{"formula": "YLuAl₂O₆", "sg": "I4̄2m, #121", "xc": "PBE0@PBE", "calculated band gap [eV]": 6.4}